Computed values

Compound; Space group; Case; Functional; Substitutional energy [eV]
NbMoS2Se2; No. 187; In on the Nb site (In_Nb), 1 in every 4 substituted; PBE+D3(BJ); 4.06